Simulation summary

hexagonal tantalum nitride (TaN) in P-62m, aluminum diffusing by the vacancy mechanism, on the Ta sublattice, in a pair with one Ta vacancy by r2SCAN (remark: not checked against measurements; may not be converged with the cell's size) -> E_b(solute–vacancy), with E_b > 0 for attraction -0.37 eV
IrAl in Pm-3m, Ta migration by the vacancy mechanism, on Ir's site, paired with a vacancy of Ir by r2SCAN (remark: not checked against measurements; the ideal crystal is unstable in this method) -> E_b(solute–vacancy), with E_b > 0 for attraction 0.10 eV